Simulation summary

Th4Ru7Sb6 (No. 229), (100) facet; r2SCAN+rVV10; γ_surf: 1.79 J/m²
SmFe4Co (No. 187), (30-31) facet; DFT-r2SCAN; γ_surf: 2.01 J/m²
Cd16Zn7SnSe16S8 (No. 1), spin-restricted; HSEsol; theoretical E_gap: 1.23 eV
Ge5Te6 (No. 166), neutral vacancy on the Ge sublattice; DFT-r2SCAN; vacancy-induced change in total magnetic moment: 0.00 μB
Sn15MoTe16 (No. 229); r2SCAN+rVV10; incompressibility: 48 GPa
La3Ag3Sb4 (No. 220); DFT-r2SCAN; E_form: -0.90 eV/atom
Y2Rh2Si (No. 71); DFT-r2SCAN; net magnetic moment μ: 0.00 Bohr magnetons per atom
MgAl(HAsO4)(AsO4)·2H2O (No. 4); r2SCAN+rVV10; atomic volume: 10.3 Å3/atom
Sc3ZrN4 (Pm-3m); DFT-r2SCAN; ρ_calc: 5.09 g/cc; decomposition energy ΔE_d (compound minus competing phases): -5 meV per atom; cohesive energy (E_coh): 6.78 eV/atom; DOS at the Fermi level: 0.13 per eV per atom
HfGe2O6 (C2/c); DFT-HSE06; theoretical E_gap: 5.90 eV
Co3Al (No. 225); DFT-r2SCAN; E_form: -0.23 eV/atom
ordered CaSe0.5S0.5 (No. 115); DFT-HSE06; theoretical E_gap: 4.01 eV
LaPdSn (No. 194), neutral vacancy on the Pd sublattice; DFT-r2SCAN; vacancy-induced change in total magnetic moment: -2.26 μB
Pb16Zr15WO48 (No. 1), (121) facet; DFT-r2SCAN; γ_surf: 1.13 J/m²
dicesium manganese tetrachloride (Cs2MnCl4) (No. 139), (001) facet; the study of adsorption in HSE06+D4 (starting from r2SCAN's structures); E_ads of CO (HSE06+D4): -0.14 eV
ScPd6Sn (No. 225), (331) facet; DFT-r2SCAN; γ_surf: 1.62 J/m²
Ca2Ir2O7 (No. 227), (111) facet, slab: large; DFT-r2SCAN; OH adsorption energy using the regularized-restored SCAN (r²SCAN) functional: -0.27 eV; OOH adsorption energy using the regularized-restored SCAN (r²SCAN) functional: 3.25 eV; r2SCAN adsorption energy difference (OH minus OOH): -3.526 eV
Hf3In5 (Cmmm); DFT-r2SCAN; ρ_calc: 10.62 g/cc; decomposition energy ΔE_d (compound minus competing phases): 49 meV per atom; cohesive energy (E_coh): 4.09 eV/atom; DOS at the Fermi level: 0.44 per eV per atom
Zr2N2Te (No. 194); DFT-r2SCAN; E_form: -1.66 eV/atom
HfTa5Mo6 (Immm), dilute Mg solute; DFT-r2SCAN; dissolution energy of magnesium: 0.99 eV; Mg solution enthalpy at saturation: 1.01 eV; lattice volume change per dissolved magnesium atom: 3.2 Å^3
ordered Sb2Se2.25S0.75 (No. 2), As on the S site; r2SCAN+rVV10, against HSE06's band edges; donor ionisation energy (E_C − E_D): 0.85 eV; acceptor level position above E_v: 0.64 eV; depth of the defect's deepest level from the nearer band edge: 0.64 eV; defect emission peak energy: 0.61 eV; classical capture barrier height in the configuration coordinate diagram: 0.20 eV
L12 LaPd3, (211) facet; DFT-r2SCAN; γ_surf: 1.36 J/m²
LaSbS3 (No. 19); DFT-r2SCAN; incompressibility: 39 GPa
Ca2FeN2 (No. 12); DFT-r2SCAN; shear modulus μ: 45 GPa; elastic modulus (E): 114 GPa
Na4BaTi2Si10B2O30 (No. 2), neutral vacancy on the O sublattice; DFT-r2SCAN; vacancy-induced change in total magnetic moment: 0.00 μB
Sc5Te2 (No. 63); DFT-r2SCAN (remark: the magnetic order is undecided); net magnetic moment μ: 0.16 Bohr magnetons per atom
AgCdInS3 (P21); DFT-r2SCAN; atomic volume: 24.9 Å3/atom
La7Pd3 (No. 186); DFT-r2SCAN; incompressibility: 43 GPa
Nb (Im-3m), (211) surface; DFT-r2SCAN; γ_surf: 2.53 J/m² [lab value: Nb (Im-3m): mean surface energy = 2.1 J/m² (high temperature, printed temperature unit doubtful)]
manganese distannide (MnSn2) (No. 140), (101) facet; DFT-r2SCAN; work function φ: 4.16 eV
NiBe8Si7As12P4 (P1); DFT-HSE06; theoretical E_gap: 0.00 eV
VCoSi (No. 62); DFT-r2SCAN; ρ_calc: 6.41 g/cc; decomposition energy ΔE_d (compound minus competing phases): -31 meV per atom; cohesive energy (E_coh): 5.22 eV/atom